Calculated properties

the reactant complex of the gas-phase oxidative addition Rh(EtCp) + CH3OH → RhH(CH3O)(EtCp) (triplet) was studied in PBE0-D3(BJ)//ωB97X-D3(BJ) (remark: not checked against measurements), where its relative enthalpy ΔH at 298 K (isolated reactants taken as zero) equals -64.4 kJ/mol.
An ordered monolayer of the thiol C6HF5S (R-SH → RS* + ½ H2, R = pentafluorophenyl) on adsorbate-free Ru(0001) surface (2.65 molecules per nm², 1 per cell) was studied in r2SCAN+rVV10 on rev-vdW-DF2 geometries (remark: this kind of calculation missed its lab check; such changes were mostly too negative; a ring has leant over, and binds through its carbons), where its work-function modification Δϕ due to the coating equals 0.33 eV.
Within r2SCAN on r2SCAN+rVV10 geometries, an unsupported 8-cation-layer (011) slab cleaved from ferroelectric o-ZrO$_2$ (Pca21) (polar axis c, with 4 H2O taken up on each face and 1 × (H⁺ taken off on the positive face and H⁺ added on the negative face) per 38 Å² cell) (remark: not checked against measurements; the bare film is only metastable) is found to have an E$_{ads}$(H$_2$O) per cell vs. the bare slab (negative = favourable) of -10.081 eV.
A substitutional erbium impurity at the niobium site (ErNb) in zeta-Nb$_2$O$_5$ was studied in r²SCAN, where its Bader charge of the Er atom in charge state 0 equals 2.26 e and its Bader charge of the Er atom in charge state -2 equals 2.23 e.
A Ga atom (neighbours O at 1.83, 1.84 and 1.89 Å; H at 1.55 Å; nearest metal Ga at 2.88 Å; 1.55 Å from the defect) at interstitial H (charge -1; as H on metal; nearest metals Ga at 1.5 Å, Ga at 2.5 Å, Ga at 2.8 Å, Ga at 3.0 Å and Ga at 3.1 Å) in amorphous Ga-Zn mixed oxide with a molar Ga-to-Zn ratio of 2:1 was studied in r²SCAN (remark: not checked against measurements; a learned potential made the glass; usually not the lowest form at this charge; without the cell's charged background, about 0.2 eV higher per unit of positive charge; with the core hole its sign may differ), where its initial-state chemical shift of the Ga 1s binding energy from its mean in the defect-free film equals -0.41 eV and its Ga 1s BE shift (initial state only, same atom, defective minus pristine) equals -0.45 eV.
HfO$_2$:Gd (Pca2₁, 12.5% cation-site substitution, 3.12% of O sites vacant for charge balance) ((001) film at +2% biaxial strain, one quasi-random Hf28Gd4O62 cell, uniform polarization reversal with oxygen crossing the cation planes, through Pbcm) was studied in r2SCAN+rVV10, where its average anion displacement during polarization switching, measured against the cations equals 0.763 angstrom and its average effective charge carried by an anion during switching equals -2.07 e.
dissociation of adsorbed CH$_3$CCHCCH$_2$ into adsorbed CH$_2$CCH and CH$_3$C on the (101) surface of θ-CuAl$_2$, Al/Cu-terminated was studied in harmonic transition-state theory on rev-vdW-DF2 (remark: this method missed its lab check on barriers; the surface itself rearranges; a much lower path may exist), where its lg(k$_{fwd}$/s⁻¹) at 200 °C equals -5.2, its lg(k$_{fwd}$/s⁻¹) at 300 °C equals -2.1, its lg(k$_{fwd}$/s⁻¹) at 400 °C equals 0.2 and its log10 of the reverse rate constant in s⁻¹ at 300 °C, per site at unit coverages equals 4.3.
A substitutional carbon impurity at the oxygen site paired with a substitutional titanium impurity at the hafnium site (CO–TiHf) in HfZrO$_4$ (Pc, No. 7) (polar orthorhombic phase, Hf and Zr in alternate (001) planes, charge -1, spin 1/2, on the O site with 2 Hf and 1 Zr at a mean 2.11 Å, about C1 symmetry, nucleus: O with 2 Zr at 2.03 to 2.15 Å and 1 Hf at 2.11 Å, 2.93 Å from the atom with the most spin) was studied in DD-PBE0 on HSE06 geometries (remark: this charge is never the stable one), where its ¹⁷O hyperfine coupling (A$_{xx}$ + A$_{yy}$ + A$_{zz}$)/3 equals -8.45 MHz, its uniaxial hyperfine constant b of the oxygen-17 nucleus (A∥ = a + 2b) equals -2.76 MHz, its quadrupolar coupling constant χ of oxygen-17 equals 1.61 MHz and its N↑ − N↓ in the atom's Voronoi cell equals 0.017 electrons.
Within r2SCAN ΔSCF on HSE06 geometries, an Al atom (bonded to 1 H at 1.62 Å and 4 O at 1.86 to 1.91 Å; bonded to the added H; 4.3 Å into the amorphous Al2O3 from the interface at the Ga face (0001) of GaN) at interstitial H (charge -1; 5.2 Å into the amorphous Al2O3 from the interface at the Ga face (0001) of GaN) in a stack of Al$_2$O$_3$ film on the GaN(0001) substrate (remark: atoms' shifts narrowly missed their lab check; one small model of the interface; the glass has partly ordered; atoms move off their sites; the frozen core made Al's shifts 12% off in test molecules) is found to have an Al 2p core-level shift with respect to the mean binding energy in the interior of a-Al$_2$O$_3$ without the defect of -1.24 eV.
polar orthorhombic (Pca21) HfO2 with Ho on 6.25% of the cation sites and compensating vacancies on 1.56% of the O sites (stress-free, one quasi-random Hf30Ho2O63 cell, uniform polarization reversal with oxygen crossing the cation planes, through Pbcm) was studied in DFT-LDA (remark: not checked against measurements), where its energy barrier for polarization reversal equals 161.9 meV per formula unit, its energy of the switched state relative to the initial state, with the dopant sites unchanged equals 2.8 meV per formula unit and its spontaneous polarisation along c, taken as half the switched charge equals 66.8 μC/cm².
Within LAK on r2SCAN geometries, an O atom (bonded to 1 In, 1 Ga and 2 Zn; 3.78 Å from the defect) at an O vacancy (charge +2; the missing O was bonded to 1 In and 2 Ga; nearest metals Ga at 2.0 Å, In at 2.1 Å, In at 2.8 Å, Ga at 3.0 Å and Ga at 3.1 Å) in amorphous InGaZnO$_4$ generated with a cooling rate of 270 K/ps (remark: such values missed their lab check; a learned potential made the glass) is found to have a NQCC C_Q for ¹⁷O of -1.07 MHz.
Cleavage along the (10$\bar{1}$1) plane of MoSi$_2$ (P6$_2$22, No. 180) (C40 structure, a cut that shares one atomic plane's atoms between the two sides, with Si outermost on both sides) was studied in r²SCAN (remark: not checked against measurements; r2SCAN probably overstates the clean faces' magnetism; treated as a metal, though r2SCAN gives it a small gap), where its ideal work of separation to form two surfaces relaxed with (1×1) periodicity equals 4.29 J m-2.